Crystal, Case, Functional, Remark, Result
silicon nitride wet-etch step in which aqueous H3O⁺ breaks the Si-N bond of the model cluster SiF3-NHSiH3 by acid hydrolysis, "2 further explicit waters, etchant at 1 mol/L, associative path", ωB97M-V/SMD//B3LYP-D4, this method missed its lab check, "G_rel of the 3rd intermediate (adduct, T = 25 °C, zero at isolated reactants) -6.0 kJ mol⁻¹; G_TS4 − ΣG(isolated reactants) at 25 °C (cleavage of the Si–O bond and transfer of H) 31.5 kJ mol⁻¹; ΔG_IM4 relative to the sum of the isolated reactants (adduct, T = 25 °C) 5.0 kJ mol⁻¹; Gibbs energy of the fifth transition state relative to the separated reactants (Si-N breaks and 2 H transfers, 25 °C) 26.2 kJ/mol; product-complex free energy at 25 °C, referenced to the free reactants -38.7 kJ mol⁻¹"
reaction in water of the HF2⁻ anion with the silicon nitride model compound SiF3-N(SiH3)2 to break the Si–N bond, "2 further explicit waters, etchant at 1 mol/L, associative path", DLPNO-CCSD(T)/CBS//B3LYP-D4 plus ωB97M-V/SMD solvation, this method missed its lab check, "G_rel of the 3rd intermediate (adduct, T = 25 °C, zero at isolated reactants) -61.2 kJ mol⁻¹; ΔG(TS4) vs. separated reactants (Si–N cleavage, 25 °C) -54.3 kJ mol⁻¹; product-complex free energy at 25 °C, referenced to the free reactants -71.7 kJ mol⁻¹"
aqueous cleavage of the Si-H bond of SiH(NH2)2-H (a cluster model of hydrogen-rich nitride or polysilazane) by F⁻, "3 further explicit waters, etchant at 1 mol/L, associative path", ωB97M-V/SMD//B3LYP-D4, this method missed its lab check, "relative free energy ΔG of the bond-cleaved intermediate Int3 bearing a new group on the centre at 25 °C (separated reactants taken as zero) 29.2 kJ mol⁻¹; G_TS4 − ΣG(isolated reactants) at 25 °C (cleavage of the Si–N bond and transfer of H) 37.6 kJ mol⁻¹; product-complex free energy at 25 °C, referenced to the free reactants -48.7 kJ mol⁻¹"
hydrolytic cleavage of the silicon–oxygen bond of the SiO2 model compound Si(OH)2F-OSi(OH)3 by H3O⁺ in aqueous acid, "1 further explicit water, etchant at 1 mol/L, associative path", ωB97M-V/C-PCM//B3LYP-D4, "this method missed its lab check; with so few waters the separated reactants lie too high, so the etchant seems too reactive", "G_rel of the 3rd intermediate (adduct, T = 25 °C, zero at isolated reactants) 86.5 kJ mol⁻¹; product-complex free energy at 25 °C, referenced to the free reactants 48.3 kJ mol⁻¹"
B(NH2)2–NHB(NH2)2 cluster model of boron nitride with its B–N bond cleaved by H3PO4 in aqueous solution, "3 further explicit waters, etchant at 1 mol/L, associative path", r2SCAN-D4/SMD//B3LYP-D4, this method missed its lab check, "G_rel of the 3rd intermediate (adduct, T = 25 °C, zero at isolated reactants) -40.8 kJ mol⁻¹; ΔG(TS4) vs. separated reactants (B–N cleavage, 25 °C) -14.8 kJ mol⁻¹; product-complex free energy at 25 °C, referenced to the free reactants -108.0 kJ mol⁻¹"
hydrolytic cleavage of the silicon–oxygen bond of the SiO2 model compound SiF3-OSi(OSiH3)3 facilitated by aqueous H3PO4, "3 further explicit waters, etchant at 1 mol/L, associative path", PBE0-D3(BJ)/SMD//B3LYP-D4, this method missed its lab check; a structure keeps a stray imaginary mode, "G_rel of the 3rd intermediate (adduct, T = 25 °C, zero at isolated reactants) 30.1 kJ mol⁻¹"
cleavage of the Si–N bond in the silicon nitride model cluster SiF3-NHSiH3 by aqueous HF2⁻ in the presence of NH4⁺, "3 further explicit waters, etchant at 1 mol/L, its parts already together, associative path", ωB97M-V/C-PCM//B3LYP-D4, this method missed its lab check, "G_rel of the 3rd intermediate (adduct, T = 25 °C, zero at isolated reactants) -49.9 kJ mol⁻¹; G_rel of the 4th TS (2 hydrogen transfers, 25 °C, zero at separated reactants) -34.3 kJ mol⁻¹"
the aqueous cleavage of the Si-N bond of Si(NH2)F2-NHSiH3 (a cluster model of silicon nitride) by HO2⁻ (keeping its O-O bond), "3 further explicit waters, etchant at 1 mol/L, associative path", LC-ωPBE-D3(BJ)/SMD//B3LYP-D4, this method missed its lab check, "G_rel of the 3rd intermediate (adduct, T = 25 °C, zero at isolated reactants) -43.3 kJ mol⁻¹; Gibbs free energy change at 25 °C from the separated reactants to transition state 4 (H-transfer step) -27.1 kJ mol⁻¹; ΔG_IM4 relative to the sum of the isolated reactants (adduct, T = 25 °C) -35.1 kJ mol⁻¹; relative free energy ΔG of the Si–N bond-breaking transition state TS5 at 25 °C (separated reactants taken as zero) -5.6 kJ mol⁻¹; product-complex free energy at 25 °C, referenced to the free reactants -45.5 kJ mol⁻¹"
Si-O hydrolysis of SiF3-OZr(OH)3(aq) by H2O (Zr silicate cluster), "3 further explicit waters, in pure water, associative path", LC-ωPBE-D3(BJ)/SMD//B3LYP-D4, "this method missed its lab check; includes the metal's uptake of water; the metal may hold too few waters; forms with a further bridge, which can be much lower, were left out", "G_rel of the 3rd intermediate (adduct, T = 25 °C, zero at isolated reactants) -30.3 kJ mol⁻¹; ΔG_IM4 relative to the sum of the isolated reactants (adduct, T = 25 °C) -25.0 kJ mol⁻¹; relative free energy ΔG of the Si–O bond-breaking transition state TS5 at 25 °C (separated reactants taken as zero) -1.9 kJ mol⁻¹; product-complex free energy at 25 °C, referenced to the free reactants -41.9 kJ mol⁻¹"
the aqueous cleavage of the Si-N bond of Si(NH2)(OH)2-N(SiH3)2 (a cluster model of silicon nitride) by HO2⁻ (keeping its O-O bond), "3 further explicit waters, etchant at 1 mol/L, associative path", r2SCAN-D4/SMD//B3LYP-D4, this method missed its lab check, "G_rel of the 3rd intermediate (adduct, T = 25 °C, zero at isolated reactants) -5.8 kJ mol⁻¹; ΔG_IM4 relative to the sum of the isolated reactants (adduct, T = 25 °C) 31.0 kJ mol⁻¹; relative free energy ΔG of the Si–N bond-breaking transition state TS5 at 25 °C (separated reactants taken as zero) 32.2 kJ mol⁻¹; product-complex free energy at 25 °C, referenced to the free reactants -44.1 kJ mol⁻¹"
"H3PO4-assisted SiF3-NHSi(OH)3 + H2O reaction (aqueous Si–N cleavage, silicon nitride cluster model)", "3 further explicit waters, etchant at 1 mol/L, associative path", PBE0-D3(BJ)/SMD//B3LYP-D4, this method missed its lab check, "G_rel of the 3rd intermediate (adduct, T = 25 °C, zero at isolated reactants) -30.6 kJ mol⁻¹; ΔG_IM4 relative to the sum of the isolated reactants (adduct, T = 25 °C) -20.8 kJ mol⁻¹; ΔG of the fifth intermediate (adduct) vs. separated reactants at 25 °C 20.3 kJ mol⁻¹; free energy of the sixth transition state (Si-O bond breaking) relative to the isolated reactants at 25 °C 25.6 kJ mol⁻¹; INT6 adduct free energy at 25 °C referenced to infinitely separated reactants -17.1 kJ mol⁻¹; Gibbs energy of the seventh transition state relative to the separated reactants, Si-N breaks, 25 °C -6.9 kJ mol⁻¹"